TlBaO2Br [Cmcm] / DFT-HSE06 / volume 25 Å³/atom
Fe3KOF8 [P4/mmm, #123] / r²SCAN+U / volume 14 Å³/atom